| Compound | Case | Functional | Remark | Passivation reaction energy relative to O$_{2}$ molecules, with the Fermi level at Al$_{0.25}$Ga$_{0.75}$N midgap (negative if exothermic) [eV] | Passivation reaction energy (negative if exothermic) from H2O, releasing H2 (Fermi level at mid-gap of Al0.25Ga0.75N) [eV] |
|---|---|---|---|---|---|
| Ga DB (N_3 back-bonds) with added O, SiO$_{2}$ on polar Al$_{0.25}$Ga$_{0.75}$N, near-interface | in the Al$_{0.25}$Ga$_{0.75}$N layer, 0.6 Å from its metal-polar (0001) boundary with SiO$_{2}$ (interface 1) | HSE06 | one site in one model; the site was built around H, so may be tight; a lower structure may be missing; the passivant also bonds to other atoms; not checked against measurements | -0.94 | 1.68 |